DFT results

formula & symmetry & system & theory & remark & result \\
\hline
TiNiGe (titanium nickel germanide) & Pnma, orthorhombic & - & HSE06 & - & volume per atom 14 Å3/atom \\
intermetallic Au$_3$PdIn & P3m1, trigonal & - & r2SCAN+rVV10 & doubtful: it includes the strain energy of another functional's geometry & formation energy from the elements -0.1 eV/atom \\
Zn$_2$SeS & P3m1, trigonal & (2+2) SL & Stillinger-Weber (force field) & - & volume per atom 21 Å3/atom \\
SnSiO$_4$ & Cmmm, orthorhombic & - & HSE06+BSE & - & real part of the complex refractive index at 589 nm with excitonic effects 1.963 \\
Y$_{10}$BC & P2/m, monoclinic & (1+1) SL & r²SCAN & - & average distance d$_{avg}$ from C to the 6 nearest atoms 2.478 Å; average distance d$_{avg}$ from B to the 6 nearest atoms 2.575 Å \\
intermetallic FeCo$_3$Ga$_2$ & Cmmm, orthorhombic & - & PET-OMat-S (machine-learned potential) & - & bulk elastic modulus 168 GPa \\
VMoNi4 & Pmmn & 2 + 2 superlattice & r²SCAN & - & bulk elastic modulus 245 GPa \\
Ba$_2$Cu$_2$BiAs (barium copper bismuth arsenide) & P$\bar{6}$m2, hexagonal & (1+1) SL & r²SCAN & - & ρ$_{calc}$ 6.760 g cm⁻³; average nearest-neighbour interatomic distance 2.897 Å; a-axis length 4.543 Å; c-axis length 9.422 Å; average distance d$_{avg}$ from Bi to the 3 nearest atoms 2.623 Å; average distance d$_{avg}$ from As to the 3 nearest atoms 2.623 Å \\
intermetallic V$_6$GaNi & P$\bar{4}$m2, tetragonal & (2+2) SL & r²SCAN & - & ρ$_{calc}$ 6.954 g cm⁻³; average nearest-neighbour interatomic distance 2.376 Å; a-axis length 4.683 Å; c-axis length 9.453 Å; average distance d$_{avg}$ from Ni to the 12 nearest atoms 2.604 Å; average distance d$_{avg}$ from Ga to the 12 nearest atoms 2.649 Å \\
intermetallic YZn$_2$Al$_2$ & P4/nmm, tetragonal & - & PET-MAD-S 1.6 (machine-learned potential) & - & bulk elastic modulus 82 GPa \\
Ti$_2$PSe$_2$ & - & two-dimensional (2D) nanosheet, bilayer, parallel stacking, Se over Ti & TM & - & density of electronic states g(E) within roughly 0.2 eV on either side of the Fermi level 0.395 states/eV per atom \\
PtMn2Ni2 & P4/n & 2 + 2 superlattice & r²SCAN & - & reflectance (589 nm) 74.39 %; n(589 nm) 2.784; imaginary part of the refractive index at 589 nm 5.400; n(193 nm) 1.130; imaginary part of the refractive index at 193 nm 2.021 \\
intermetallic AuCu$_2$ & Cmcm, orthorhombic & - & r²SCAN & - & a-axis length 3.652 Å; unit-cell parameter b 11.62 Å; c-axis length 3.845 Å; ρ$_{calc}$ 13.19 g cm⁻³; average nearest-neighbour interatomic distance 2.602 Å; average distance d$_{avg}$ from Au to the 12 nearest atoms 2.699 Å \\
ZrTiTe$_4$ (zirconium titanium telluride) & C2/m, monoclinic & - & LDA & - & density of electronic states g(E) within roughly 0.4 eV on either side of the Fermi level 0.483 states/eV per atom \\
Ti3Ag & Pm-3n & - & BEEF-vdW & - & density of electronic states g(E) within roughly 0.4 eV on either side of the Fermi level 1.381 states/eV per atom \\
intermetallic Zr$_2$PdAuGa$_2$ & P$\bar{3}$m1, trigonal & (2+2) SL & r²SCAN & - & elastic Debye temperature θ$_D$ 308.5 K \\
HfRuSi (hafnium ruthenium silicide) & P$\bar{6}$m2, hexagonal & - & MACE-MPA-0 (machine-learned potential) & - & volume per atom 16 Å3/atom \\
Ag5Pd5Sn2 & Pmmm & 1 + 1 superlattice & LDA & - & formation energy from the elements -0.2 eV/atom \\
Li$_2$GeSe$_3$ & Cc, monoclinic & - & PBEsol & - & formation energy from the elements -0.8 eV/atom \\
HfZrNb$_4$N$_2$ (hafnium zirconium niobium nitride) & P2$_1$/m, monoclinic & (2+2) SL & PET-OMAD-S (machine-learned potential) & - & volume per atom 15 Å3/atom \\
La$_2$ZnCdSi$_2$ (lanthanum zinc cadmium silicide) & Imm2, orthorhombic & (1+1) SL & WC & doubtful: it includes the strain energy of another functional's geometry & formation energy from the elements -0.6 eV/atom \\
intermetallic VPdPt & Pmmm, orthorhombic & (1+1) SL & PBEsol & - & bulk elastic modulus 252 GPa \\
MoCr5AlGa & Pmm2 & 1 + 1 superlattice & LAK & - & density of electronic states g(E) within roughly 0.4 eV on either side of the Fermi level 0.623 states/eV per atom \\
intermetallic Hf$_6$PtPd & Pm$\bar{3}$, cubic & - & PET-OMat-S (machine-learned potential) & - & formation energy from the elements -0.4 eV/atom \\